Computed values

Crystal	Symmetry	Functional	Result
V3Ag intermetallic	Cmmm	r2SCAN	unscreened plasma energy of the conduction electrons 3.96 eV; lowest unscreened intraband plasma energy over electric-field directions 3.23 eV; lowest plasmon energy ħω_pl 11.27 eV; quasi-static Q_LSPR (−ε1/ε2) at 633 nm 0.18; solar absorptance αs (opaque) 37 %; T_lum (film thickness 10 nm) 20 %
Mo6GaGe (molybdenum gallium germanide)	Pm-3	r2SCAN	unscreened plasma energy of the conduction electrons 5.14 eV; lowest plasmon energy ħω_pl 22.53 eV; solar absorptance αs (opaque) 38 %; T_lum (film thickness 10 nm) 12 %; mean imaginary dielectric constant ε₂ due to interband transitions at wavelengths of 800 to 2500 nm 43
Ti3TaCo2 intermetallic	P4/mmm	r2SCAN	unscreened plasma energy of the conduction electrons 3.89 eV; lowest unscreened intraband plasma energy over electric-field directions 2.72 eV; lowest plasmon energy ħω_pl 17.45 eV; solar absorptance αs (opaque) 42 %; T_lum (film thickness 10 nm) 21 %; width of the energy range where the principal components of Re ε differ in sign 0.00 eV
Pd6AgSn	P4/mmm	r2SCAN	unscreened plasma energy of the conduction electrons 5.15 eV; lowest unscreened intraband plasma energy over electric-field directions 4.97 eV; quasi-static Q_LSPR (−ε1/ε2) at 633 nm 0.41; solar absorptance αs (opaque) 34 %; T_lum (film thickness 10 nm) 26 %; width of the energy range where the principal components of Re ε differ in sign 0.00 eV
Ca2Ni3RhGa4 intermetallic	P-4m2	r2SCAN	unscreened plasma energy of the conduction electrons 4.37 eV; lowest unscreened intraband plasma energy over electric-field directions 3.71 eV; lowest plasmon energy ħω_pl 13.50 eV; quasi-static Q_LSPR (−ε1/ε2) at 633 nm 0.68; solar absorptance αs (opaque) 33 %; T_lum (film thickness 10 nm) 31 %
TaNb4Ir5 intermetallic	P4/mmm	r2SCAN	unscreened plasma energy of the conduction electrons 7.44 eV; lowest unscreened intraband plasma energy over electric-field directions 6.98 eV; lowest plasmon energy ħω_pl 13.40 eV; solar absorptance αs (opaque) 36 %; T_lum (film thickness 10 nm) 14 %; width of the energy range where the principal components of Re ε differ in sign 0.00 eV
La3Pt7Si4 (lanthanum platinum silicide)	C2/m	r2SCAN	unscreened plasma energy of the conduction electrons 2.76 eV; lowest unscreened intraband plasma energy over electric-field directions 2.27 eV; lowest plasmon energy ħω_pl 15.14 eV; solar absorptance αs (opaque) 47 %; T_lum (film thickness 10 nm) 24 %; width of the energy range where the principal components of Re ε differ in sign 0.00 eV
Sc2HfPt9	P4/mmm	r2SCAN	unscreened plasma energy of the conduction electrons 4.11 eV; lowest plasmon energy ħω_pl 12.45 eV; solar absorptance αs (opaque) 45 %; T_lum (film thickness 10 nm) 11 %; width of the energy range where the principal components of Re ε differ in sign 0.00 eV; mean imaginary dielectric constant ε₂ due to interband transitions at wavelengths of 800 to 2500 nm 19
Ti2Mo3Si4 (titanium molybdenum silicide)	P21/c	r2SCAN	unscreened plasma energy of the conduction electrons 2.96 eV; lowest plasmon energy ħω_pl 20.60 eV; quasi-static Q_LSPR (−ε1/ε2) at 633 nm 0.01; solar absorptance αs (opaque) 42 %; T_lum (film thickness 10 nm) 29 %; width of the energy range where the principal components of Re ε differ in sign 0.00 eV
V6FeCo intermetallic	P4/mmm	r2SCAN	unscreened plasma energy of the conduction electrons 3.80 eV; lowest unscreened intraband plasma energy over electric-field directions 3.65 eV; lowest plasmon energy ħω_pl 10.36 eV; quasi-static Q_LSPR (−ε1/ε2) at 633 nm 0.18; solar absorptance αs (opaque) 34 %; T_lum (film thickness 10 nm) 12 %
Ti4TaN4 (titanium tantalum nitride)	I4/m	r2SCAN	unscreened plasma energy of the conduction electrons 3.45 eV; lowest unscreened intraband plasma energy over electric-field directions 2.83 eV; lowest plasmon energy ħω_pl 15.93 eV; quasi-static Q_LSPR (−ε1/ε2) at 633 nm 0.36; solar absorptance αs (opaque) 37 %; T_lum (film thickness 10 nm) 20 %
Y2RuAg intermetallic	P4/mmm	r2SCAN	unscreened plasma energy of the conduction electrons 4.80 eV; lowest unscreened intraband plasma energy over electric-field directions 4.21 eV; lowest plasmon energy ħω_pl 11.57 eV; quasi-static Q_LSPR (−ε1/ε2) at 633 nm 0.16; solar absorptance αs (opaque) 42 %; T_lum (film thickness 10 nm) 32 %
Y2AuZn3Al4 intermetallic	P-4m2	r2SCAN	unscreened plasma energy of the conduction electrons 4.92 eV; lowest unscreened intraband plasma energy over electric-field directions 4.69 eV; lowest plasmon energy ħω_pl 13.66 eV; solar absorptance αs (opaque) 41 %; T_lum (film thickness 10 nm) 20 %; width of the energy range where the principal components of Re ε differ in sign 0.00 eV
NiGeAs4	P21/c	r2SCAN	unscreened plasma energy of the conduction electrons 2.89 eV; lowest unscreened intraband plasma energy over electric-field directions 2.43 eV; lowest plasmon energy ħω_pl 19.31 eV; solar absorptance αs (opaque) 41 %; T_lum (film thickness 10 nm) 13 %; width of the energy range where the principal components of Re ε differ in sign 0.00 eV
Sr2Ag4Al3 intermetallic	Fmmm	r2SCAN	unscreened plasma energy of the conduction electrons 4.50 eV; lowest unscreened intraband plasma energy over electric-field directions 4.37 eV; lowest plasmon energy ħω_pl 10.65 eV; quasi-static Q_LSPR (−ε1/ε2) at 633 nm 0.45; solar absorptance αs (opaque) 32 %; T_lum (film thickness 10 nm) 28 %
SmRuGe (samarium ruthenium germanide)	P4/nmm	r2SCAN	unscreened plasma energy of the conduction electrons 3.18 eV; solar absorptance αs (opaque) 50 %; T_lum (film thickness 10 nm) 27 %; mean imaginary dielectric constant ε₂ due to interband transitions at wavelengths of 800 to 2500 nm 24
W2MoNiB3 (tungsten molybdenum nickel boride)	Cmcm	r2SCAN	unscreened plasma energy of the conduction electrons 4.07 eV; lowest unscreened intraband plasma energy over electric-field directions 3.80 eV; solar absorptance αs (opaque) 41 %; T_lum (film thickness 10 nm) 18 %; width of the energy range where the principal components of Re ε differ in sign 0.00 eV; mean imaginary dielectric constant ε₂ due to interband transitions at wavelengths of 800 to 2500 nm 45
NbV2S (niobium vanadium sulfide)	Cmcm	r2SCAN	unscreened plasma energy of the conduction electrons 3.97 eV; lowest unscreened intraband plasma energy over electric-field directions 3.67 eV; lowest plasmon energy ħω_pl 23.01 eV; solar absorptance αs (opaque) 38 %; T_lum (film thickness 10 nm) 18 %; width of the energy range where the principal components of Re ε differ in sign 0.00 eV
Nb3P	I-4	r2SCAN	unscreened plasma energy of the conduction electrons 1.70 eV; lowest plasmon energy ħω_pl 21.32 eV; solar absorptance αs (opaque) 38 %; T_lum (film thickness 10 nm) 17 %; width of the energy range where the principal components of Re ε differ in sign 0.00 eV; mean imaginary dielectric constant ε₂ due to interband transitions at wavelengths of 800 to 2500 nm 59
Ca2Rh3As2	C2/m	r2SCAN	unscreened plasma energy of the conduction electrons 3.25 eV; lowest unscreened intraband plasma energy over electric-field directions 1.97 eV; lowest plasmon energy ħω_pl 15.79 eV; quasi-static Q_LSPR (−ε1/ε2) at 633 nm 0.04; solar absorptance αs (opaque) 46 %; T_lum (film thickness 10 nm) 32 %
MoPt3 intermetallic	I4/mmm	r2SCAN	unscreened plasma energy of the conduction electrons 5.54 eV; lowest unscreened intraband plasma energy over electric-field directions 4.06 eV; solar absorptance αs (opaque) 34 %; T_lum (film thickness 10 nm) 8 %; width of the energy range where the principal components of Re ε differ in sign 0.00 eV; mean imaginary dielectric constant ε₂ due to interband transitions at wavelengths of 800 to 2500 nm 43
ScCo4Sn2Ge4 (scandium cobalt tin germanide)	I-42m	r2SCAN	unscreened plasma energy of the conduction electrons 2.56 eV; lowest unscreened intraband plasma energy over electric-field directions 2.06 eV; lowest plasmon energy ħω_pl 17.31 eV; solar absorptance αs (opaque) 51 %; T_lum (film thickness 10 nm) 19 %; width of the energy range where the principal components of Re ε differ in sign 0.00 eV
La8GeSb3Te4	R-3m	r2SCAN+rVV10	unscreened plasma energy of the conduction electrons 3.49 eV; lowest plasmon energy ħω_pl 1.05 eV; width of the transparent window on the high-energy side of the plasmon 0.16 eV; solar absorptance αs (opaque) 65 %; T_lum (film thickness 10 nm) 47 %; width of the energy range where the principal components of Re ε differ in sign 0.00 eV
PdAuAl2 intermetallic	P4/mmm	r2SCAN	unscreened plasma energy of the conduction electrons 7.67 eV; lowest unscreened intraband plasma energy over electric-field directions 7.38 eV; lowest plasmon energy ħω_pl 18.10 eV; quasi-static Q_LSPR (−ε1/ε2) at 633 nm 0.29; solar absorptance αs (opaque) 30 %; T_lum (film thickness 10 nm) 21 %
CaMg2Al intermetallic	Cmcm	r2SCAN	unscreened plasma energy of the conduction electrons 4.18 eV; lowest unscreened intraband plasma energy over electric-field directions 3.92 eV; lowest plasmon energy ħω_pl 11.22 eV; quasi-static Q_LSPR (−ε1/ε2) at 633 nm 0.67; solar absorptance αs (opaque) 32 %; T_lum (film thickness 10 nm) 20 %
LaPdP (lanthanum palladium phosphide)	I41md	r2SCAN	unscreened plasma energy of the conduction electrons 1.60 eV; lowest unscreened intraband plasma energy over electric-field directions 1.19 eV; lowest plasmon energy ħω_pl 13.61 eV; solar absorptance αs (opaque) 55 %; T_lum (film thickness 10 nm) 30 %; width of the energy range where the principal components of Re ε differ in sign 0.00 eV
Ca2Rh3PdSn4	P-4m2	r2SCAN	unscreened plasma energy of the conduction electrons 4.09 eV; lowest unscreened intraband plasma energy over electric-field directions 3.14 eV; lowest plasmon energy ħω_pl 12.16 eV; quasi-static Q_LSPR (−ε1/ε2) at 633 nm 0.74; solar absorptance αs (opaque) 35 %; T_lum (film thickness 10 nm) 42 %
CaAg4Ga2 intermetallic	R-3m	r2SCAN	unscreened plasma energy of the conduction electrons 5.81 eV; lowest unscreened intraband plasma energy over electric-field directions 4.50 eV; lowest plasmon energy ħω_pl 7.94 eV; quasi-static Q_LSPR (−ε1/ε2) at 633 nm 2.1; solar absorptance αs (opaque) 22 %; T_lum (film thickness 10 nm) 42 %
MoMn2GeN	P4/mmm	r2SCAN	unscreened plasma energy of the conduction electrons 4.18 eV; lowest unscreened intraband plasma energy over electric-field directions 4.10 eV; lowest plasmon energy ħω_pl 19.50 eV; solar absorptance αs (opaque) 41 %; T_lum (film thickness 10 nm) 21 %; width of the energy range where the principal components of Re ε differ in sign 0.00 eV
La2Au4ZnAl3 intermetallic	P-4m2	r2SCAN	unscreened plasma energy of the conduction electrons 4.23 eV; lowest unscreened intraband plasma energy over electric-field directions 2.75 eV; lowest plasmon energy ħω_pl 11.73 eV; quasi-static Q_LSPR (−ε1/ε2) at 633 nm 0.35; solar absorptance αs (opaque) 37 %; T_lum (film thickness 10 nm) 31 %
LaCu2Ga intermetallic	P63/mmc	r2SCAN	unscreened plasma energy of the conduction electrons 4.44 eV; lowest unscreened intraband plasma energy over electric-field directions 3.24 eV; lowest plasmon energy ħω_pl 12.57 eV; quasi-static Q_LSPR (−ε1/ε2) at 633 nm 0.40; solar absorptance αs (opaque) 39 %; T_lum (film thickness 10 nm) 34 %
La3MgIr2	Ibam	r2SCAN	unscreened plasma energy of the conduction electrons 2.59 eV; lowest unscreened intraband plasma energy over electric-field directions 2.16 eV; lowest plasmon energy ħω_pl 11.99 eV; quasi-static Q_LSPR (−ε1/ε2) at 633 nm 0.27; solar absorptance αs (opaque) 47 %; T_lum (film thickness 10 nm) 41 %